DFT results

Compound, System, Method, Remark, Transition-state C–O bond length for the bond being broken [Å], Magnitude of the TS imaginary frequency with the slab atoms held fixed [cm⁻¹], Bader charge on the adsorbate in the transition state (net) [e], Zero-point energy correction to the forward activation energy [eV]
reaction HCOOH* → HCO* + OH* on Rh(111) precovered with 1.3 hfac per nm², "1.57 nm² cell, hfac: hexafluoroacetylacetonate", rev-vdW-DF2, "the barrier may be too high, as the path starts above the reactants' lowest state", 2.02, 266, -0.48, -0.08
CH3CO(ads) → CH3C(ads) + O(ads) on Al/Cu-terminated η2-CuAl(001) in the b < c < a axis setting, -, rev-vdW-DF2, -, 2.29, 218, -2.25, -0.06
"Ti5Si3(0001), Si/Ti-terminated: CO* → C* + O*", -, rev-vdW-DF2, the program warned about an electronic state, 1.89, 208, -2.25, -0.07